{"formula": "YbGa4Ge2", "sg": "I4cm", "xc": "r2SCAN", "product of resistivity and electron mean free path along the least favourable axis [×10⁻¹⁶ Ω m²]": 44.2}
{"formula": "tetragonal Mg₃₀NiAlO₃₂", "sg": "#123", "xc": "HSE06", "max. abs. magnetic moment per Ni atom (within atomic spheres) [μB]": 0.94}
{"formula": "tetragonal MgCoGaO₄", "sg": "#91", "xc": "r2SCAN+U shifted to the HSE06 gap", "direct-transition absorption onset at α = 1 × 10⁴ cm⁻¹ [eV]": 4.32, "calculated E_onset − Eg [eV]": 0.24, "direct-transition absorption onset at α = 10 × 10⁴ cm⁻¹ [eV]": 4.71, "direct contribution to the absorption coefficient at 589 nm [per μm]": 0.00, "ideal solar cell efficiency for a 0.5 μm thick absorber with direct absorption only [%]": 0.0}
{"formula": "tetragonal dysprosium orthovanadate (DyVO₄)", "sg": "#88", "xc": "r2SCAN", "average QTAIM atomic volume of Dy [Å3]": 12.8, "average QTAIM atomic volume of V [Å3]": 6.9, "average QTAIM atomic volume of O [Å3]": 12.7}